Simulation summary

zinc-blende SiGe, B_Ge–V_Si pair, an ordered alloy, charge 0, spin 1/2, about Cs symmetry, nucleus: Ge with 4 Si at 2.40 to 2.41 Å, 3.95 Å from the atom with the most spin, mean of 2 alike by hybrid DFT (HSE06) (remark: the isotropic part lacks core polarization) -> principal ⁷³Ge hyperfine value (smallest in size) -9.18 MHz, principal ⁷³Ge hyperfine value (middle in size) -9.57 MHz, principal ⁷³Ge hyperfine value (largest in size) -15.8 MHz